ordered BeCdSe0.5Te1.5 [Fmm2] | PBEsol | volume 26.2 A^3/atom
gallium(II) sulfide (GaS) [R-3m], +1.5% shear deformation between [11-20] and [0001] | BEEF-vdW | frequency of the lowest Γ-point optical mode (negative values denote imaginary frequencies) 54.88 cm⁻¹